Simulation summary

formula & space group & case & theory & result \\
\hline
Ag5SbS4 & C2/m & -1% uniaxial strain along [100] & MACE-MPA-0 (machine-learned potential) & strain energy E$_s$ 0.164 meV/atom; uniaxial stress σ (positive in tension) -0.172 GPa \\
C$_6$Br$_4$O$_6$Ru$_2$ & #12 & +2.4% shear, axes [100] and [010] & PET-OMat-S+D3(BJ) (machine-learned potential) & strain energy E$_s$ 0.126 meV/atom; stress in shear 0.090 GPa \\
C$_{14}$H$_{16}$Cl$_2$N$_2$O$_6$ & #2 & (100) in-plane biaxial strain of +2.4%, no out-of-plane cell relaxation & rVV10 & strain energy E$_s$ 1.012 meV/atom; mean in-plane stress (negative in compression) 0.657 GPa \\
InAl3P3Sb & Pmm2 & +2% uniaxial strain along [001], other dimensions held & rSCAN & strain energy E$_s$ 3.154 meV/atom; uniaxial stress σ (positive in tension) 2.175 GPa \\
V5Si & Cmmm & -1% biaxial strain in the (001) plane & PET-MAD-S 1.6 (machine-learned potential) & strain energy E$_s$ 2.807 meV/atom; mean in-plane stress (negative in compression) -3.484 GPa \\
keatite (SiO$_2$) & - & ε = +1.5% along [001], all other strain components zero & DFT (PBEsol) & strain energy E$_s$ 0.152 meV/atom; uniaxial stress σ (positive in tension) 0.657 GPa \\
Fe$_3$CrTe$_4$ & #215 & (001) biaxial strain, ε = -2% & DFT (PBEsol) & strain energy E$_s$ 1.790 meV/atom; mean in-plane stress (negative in compression) -0.710 GPa \\
SnPb$_7$S$_6$Se$_2$ & #12 & (100) biaxial strain, ε = -1.5% & DFT (PBEsol) & strain energy E$_s$ 2.593 meV/atom; mean in-plane stress (negative in compression) -1.083 GPa \\